Computed values

Crystal & Symmetry & Case & measured & Theory & Remark & Result \\
\hline
AuBrRb$_{2}$ & R3m & - & - & DFT (r2SCAN) & without LO-TO splitting & top optical phonon 96 cm-1 \\
FeIn$_{2}$RuSc$_{2}$ & Amm2 & +2.4% uniaxial strain along [100] & - & DFT (r2SCAN) & without LO-TO splitting & top optical phonon 282 cm-1 \\
AlTa & P$\bar{6}$m2 & - & AlTa (phase not stated): resistivity = 27 μΩ cm & DFT (PBEsol) & - & resistivity from phonons at 300 K (in the basal plane) 11.24 μΩ cm; resistivity from phonons at 300 K (along c) 30.32 μΩ cm; electron-phonon coupling constant λ 0.426; electrons' mean free path at 300 K 8.733 nm \\
Y6WO12 & R-3 & -1.5% biaxial strain in the (11-20) plane & - & PET-MAD-S 1.6 (machine-learned potential) & - & energy relative to the unstrained cell 4.885 meV/atom; mean in-plane stress, positive in tension -3.905 GPa \\
Pt$_{3}$S$_{2}$Se$_{3}$Te & Cm & - & - & DFT (PBEsol) & doubtful: it includes the strain energy of another functional's geometry & energy of formation -0.4 eV/atom \\
ordered AlP$_{0.2}$As$_{0.6}$Sb$_{0.2}$ & Imm2 & - & - & LAK & - & calculated smallest direct gap 1.758 eV \\
Pt$_{2}$S$_{2}$Se$_{4}$Ti & P3m1 & - & - & rVV10 & - & volume 22 Å³/atom \\
AgGaMg$_{2}$Te$_{4}$ & I$\bar{4}$2m & +1.5% uniaxial strain along [001] & - & HISS & - & calculated smallest direct gap 2.581 eV; energy relative to the unstrained cell 0.623 meV/atom; uniaxial stress, positive in tension 0.427 GPa \\
MgCu2HfTe4 & I-42m & - & - & GW (G0W0@r²SCAN) & - & calculated band gap 1.6 eV \\
Ba$_{2}$Pd$_{3}$ & Immm & on the lattice of Sr2Pd3 & - & DFT (PBEsol) & without LO-TO splitting & top optical phonon 197 cm-1 \\
AlB$_{2}$N$_{2}$P & P3m1 & - & - & vdW-DF3-opt2 & - & volume 10 Å³/atom \\
CaLaS$_{2}$ & P4/mmm & - & - & vdW-DF3-opt2 & - & energy of formation -2.3 eV/atom \\
AlHg$_{3}$La & I4mm & - & - & hybrid DFT (HSE06) & - & bulk modulus 69 GPa \\
BrH$_{3}$K$_{4}$ & Pmmm & - & - & DFT (LDA) & - & mean electronic relative permittivity 2.881; long-wavelength refractive index (mean over directions) 1.697 \\
SrWS4 & I41/a & - & - & mBEEF & - & hole mass (harmonic mean over directions) 1.750 m_e \\
CaSnWO6 & P312 & - & - & r²SCAN+D3(BJ)-ATM & - & static permittivity 17 \\
PdTe$_{2}$ (palladium ditelluride) & Pnnm & - & - & optB88-vdW & without LO-TO splitting & top optical phonon 149 cm-1 \\
rutile iridium oxide & - & +2% uniaxial strain along [110], other dimensions held & - & DFT (PBEsol) & - & electron-phonon coupling constant λ 0.159; electrons' mean free path at 300 K 15.29 nm \\
Mg2Zn3 & R-3m & - & - & DFT (PBEsol) & without LO-TO splitting & top optical phonon 246 cm-1 \\
BaHHgSb & P4/nmm & on the lattice of BaHgAsH & - & DFT (r2SCAN) & - & lowest optical phonon at the zone centre (negative if imaginary) 33.01 cm⁻¹ \\
Ga3Al2P3Sb2 & R3m & on the lattice of Ga3Al2P3As2 & - & hybrid DFT (HSE06) & - & calculated band gap 0.6 eV \\
AsGeNa & R3m & - & - & SCAN & - & volume 23 Å³/atom \\
ordered TlAl$_{0.5}$Ga$_{0.5}$S$_{2}$ & I$\bar{4}$2m & - & - & rMS-RPBEl & - & calculated band gap 0.0 eV \\
MgPtSc & I4mm & - & - & hybrid DFT (HSE06) & - & energy of formation -0.9 eV/atom \\